silicon (100)-(2×1) with a single bromine on each dimer atom, after 0.8 Br per nm² are replaced by fluorine, cell area 1.18 nm² | r2SCAN+rVV10 | pre-modification mean Bader charge of surface Si that becomes bonded to 1 added F 0.64 e | ⟨q_Bader⟩ after modification, surface Si coordinated by 1 added F 0.91 e | mean Si–Si back-bond length before modification, for back bonds that stay intact, surface Si bonded to 1 of the added F 2.375 angstrom | final mean length of surviving Si–Si back bonds at surface Si coordinated by 1 added F 2.373 angstrom
reconstructed clean C54-TiSi2(001) after adsorption of 11.5 N per nm², cell area 1.57 nm² | r2SCAN+rVV10 (remark: a rebuilt layer, which a real surface needn't reach) | mean Bader charge of lifted surface Ti bonded to 4 N from the added atoms, before modification 1.29 e | mean q_Bader(Ti) after modification, lifted surface Ti bonded to 4 added N atoms 2.07 e | mean intact Ti–Si back-bond length prior to modification for a raised surface Ti atom that binds 4 added N 2.558 angstrom | mean interatomic distance r(Ti–Si) in the modified structure for intact back bonds of outward-displaced surface Ti coordinated by 4 added N 2.691 angstrom
initially bare TiN(100), after adsorbing 11.2 I per nm², 0.71 nm² cell | r2SCAN+rVV10 (remark: a rebuilt layer, which a real surface needn't reach) | pre-modification mean Bader charge of surface Ti that becomes bonded to 1 added I 1.84 e | ⟨q_Bader⟩ after modification, surface Ti coordinated by 1 added I 1.94 e | avg. Ti-N back bond length, surface before modification, intact bonds, surface Ti with 1 added I 2.092 angstrom | final mean length of surviving Ti–N back bonds at surface Ti coordinated by 1 added I 2.113 angstrom
α-quartz SiO2(10-10) with 7.6 vicinal silanols per nm², after adsorbing 6.1 HCl per nm², cell area 1.31 nm² | r2SCAN+rVV10 | mean Bader charge of lifted surface O bonded to 2 H from the added atoms, before modification -1.49 e | mean q_Bader(O) after modification, lifted surface O bonded to 2 added H atoms -1.23 e